Simulation summary

1. α-cristobalite SiO2(101) with 4.9 single silanols per nm², band of the N-H stretch of NH bonded to C and Hf (one mode per cell) at the reacting site after the step O-HfCl3* + MeNH2 → O-HfCl2(NHMe)* + HCl (earlier: HfCl4 binds at O-H and loses Cl as HCl), 1.6 nm² cell: r2SCAN+rVV10 (remark: not checked against measurements; the product may have lower forms) infrared intensity I⊥ (per cell, field perpendicular to the surface plane) 4.3 km/mol